RbBa2O6At in R-3 by HSE06 hybrid DFT => mean atomic volume 18 Å³/atom
BaAu₂SiTe₃Se in P1, No. 1 by evGW0@r2SCAN => calculated minimum direct band gap 1.654 eV
SrMgO₂ in P3₁21, No. 152 by SevenNet-0 (machine-learned potential) => elastic modulus C44 36.46 GPa, Hill-averaged Poisson ratio 0.306, polycrystalline longitudinal elastic wave velocity vl 5.908 km/s, aggregate shear-wave velocity VS 3.125 km/s, ΘD (elastic) 414.2 K
LuRhF₆ in R3̄, No. 148 by r2SCAN meta-GGA => calculated minimum direct band gap 2.618 eV
Ga₂Se₂Te in R3̄m, No. 166, +1% (0001) biaxial strain by rVV10 (remark: without LO-TO splitting) => highest phonon wavenumber at q = 0 (without LO–TO splitting) 208 1/cm
HgAl₂PbBr₄ in C2/m, No. 12, using the HgTl₂PbBr₄ cell parameters by optB86b-vdW => calculated bandgap energy 0.0 eV
LiTl₄Br₃I₂ in C2/m, No. 12 by optB86b-vdW => calculated minimum direct band gap 2.557 eV
VPd₂Au in P4/mmm, No. 123, -0.75% axial strain in the [100] direction by HISS+SOC => density of states within about 0.2 eV of the Fermi energy 0.424 states/eV per atom, mean Fermi velocity ⟨vF⟩ 6.529 10⁵ m/s, strain energy Es 0.308 meV atom⁻¹, uniaxial tensile stress (negative in compression) -1.163 GPa
Hf₂NiAl in Pmm2, No. 25 by r2SCAN meta-GGA => density of states within about 0.2 eV of the Fermi energy 0.807 states/eV per atom, mean Fermi velocity ⟨vF⟩ 2.479 10⁵ m/s
In₄GaPSb₄ in R3m, No. 160 by SevenNet-l3i5 (machine-learned potential) (remark: without LO-TO splitting) => highest phonon wavenumber at q = 0 (without LO–TO splitting) 273 1/cm
PbSi₃Ge₄ in R3m, No. 160, -2.25% (0001) biaxial strain by optB88-vdW => density of states within about 0.2 eV of the Fermi energy 0.172 states/eV per atom
RbLi₂H₃ in Immm, No. 71 by DFT (PBEsol) (remark: doubtful) => CBM effective mass 0.48 mₑ
RbCdLaF₆ in P312, No. 149 by DFT (PBEsol) (remark: doubtful) => mh* (harmonic average over directions) 6.477 mₑ
Al₆PAs₅ in C222, No. 21, -0.75% (001) biaxial strain by OFR2 => strain energy Es 1.026 meV atom⁻¹, average in-plane normal stress (+ tensile, − compressive) -0.895 GPa
Ga₅AlAs₂Sb₄ in P3m1, No. 156, using the Ga₅AlP₂Sb₄ cell parameters by r2SCAN meta-GGA => wavenumber of the lowest-lying optical phonon at the Brillouin zone centre (negative if imaginary) 32.36 1/cm
MgSc2ZrO in P4/mmm by MS2 => mean atomic volume 18 Å³/atom